Calculated properties

orthorhombic Ni2W (space group Immm, #71), -2% (001) biaxial strain by r2SCAN+rVV10 => cell volume per atom 11.7 Å³ per atom
La2TaNb3Rh4 (space group C222) by PET-OMat-S (machine-learned potential) => K0 117 GPa